{"formula": "an O vacancy in amorphous InGaZnO4 of low density (4.75 g/cm³)", "case": "168-atom sample no. 1", "xc": "r2SCAN + transition-state theory", "remark": "a learned potential made the glass; not checked against measurements", "log10 of the defect's diffusivity in cm²/s (charge +2, at 100 °C)": -20.4, "log10 of the defect's diffusivity in cm²/s (charge +2, at 200 °C)": -16.4, "log10 of the defect's diffusivity in cm²/s (charge +2, at 300 °C)": -13.8, "log10 of the defect's diffusivity in cm²/s (charge +2, at 400 °C)": -12.0}
{"formula": "β-Si3N4(0001) with 6.0 NH2 and 6.0 NH per nm²", "case": "etch step (*N)2(*NH)Si(OH) + H2O(g) → (*N)2Si(OH)2···*NH2 (H2O adding across the Si-N back bond (to *NH), with a neighbouring group of the surface as the proton's relay), 1.50 nm² cell", "xc": "r2SCAN+rVV10", "remark": "this method missed its lab check on barriers", "activation barrier (from the adsorbed state) [eV]": 2.03, "transition-state energy (relative to the separated reactants) [eV]": 1.46, "reverse barrier [eV]": 0.50}
{"formula": "adsorbed CH3CH(CH2)NC(CH2)NC(CH3)CH3 on Ni/Si-terminated NiSi(111)", "xc": "rev-vdW-DF2", "remark": "this method missed its lab check; the surface itself rearranges", "formation energy (against CH4(g), NH3(g) and H2(g)) [eV]": 5.66}
{"formula": "elementary step NH3* → NH2* + H* on Ru(0001) precovered with 1.9 cyclopentadienyl groups per nm²", "case": "surface cell area 1.59 nm²", "xc": "r2SCAN+rVV10//rev-vdW-DF2", "remark": "the same calculation in rev-vdW-DF2 missed its lab check on clean surfaces' barriers", "activation barrier from the adsorbed reactant [eV]": 1.15, "reverse activation barrier from the separately adsorbed products [eV]": 1.61}
{"formula": "freestanding HfO2 membrane with (101) faces and 5 cation layers, derived from the tetragonal P42/nmc polymorph", "case": "indices for (a, b, c) = (3.6, 3.6, 5.2) Å, substitutional NH on O sites, 2 per 45 Å² on each side", "xc": "r2SCAN+rVV10", "remark": "the same calculation in HSE06 missed its lab check; it may have no barrier to the lower form; sensitive to the arrangement of H; only metastable; the k-mesh can miss a band edge", "ionisation energy (from the bulk band edge, mean of both faces) [eV]": 6.70}
{"formula": "InGaZnO4 (R3m) with Lu on 25% of the Zn sites (3.1×10²¹ cm⁻³)", "case": "crystal with Ga and Zn in separate layers, periodic array of neutral dopants, at the undoped r2SCAN lattice, no spin-orbit coupling", "xc": "TASK on r2SCAN geometries", "remark": "not checked against measurements", "Fermi level above the conduction band edge (undoped host with as many electrons in jellium) [eV]": 1.933}
{"formula": "a-SiO2 with 4.1 Si-CH3 groups/nm²", "case": "etch step (*O)3Si(CH3) + H2O(g) → (*O)3Si(OH) + CH4(g) (H2O replacing CH3), surface Si with pre-reaction bonds to O of 1.62, 1.64 and 1.67 Å and to C of 1.85 Å, of which the 1.85 Å one breaks, lateral cell area 1.45 nm²", "xc": "HSE06-D3(BJ)//r2SCAN+rVV10", "remark": "may include the release of crowding strain; one patch of a glass that a learned potential made; one site of one small amorphous model", "computed gap of the thin slab with its surface states (after the step, with any gaseous product gone) [eV]": 6.92, "highest occupied level of the slab (after the step, with any gaseous product gone, relative to vacuum) [eV]": -7.92, "lowest unoccupied level of the slab (after the step, with any gaseous product gone, relative to vacuum) [eV]": -1.00}
{"formula": "acid hydrolysis of the B–O bond in the B2O3 cluster model B(OH)2-OB(OH)2 by aqueous H3O⁺", "case": "3 additional explicit H₂O, etchant at 1 mol L⁻¹, associative reaction path", "xc": "B3LYP-D4/C-PCM", "remark": "this method missed its lab check; probably too high, as the hydronium must stay beside the bond", "Gibbs energy rise at 25 °C (between the two points that set ωB97M-V's barrier) [kJ/mol]": 58.5}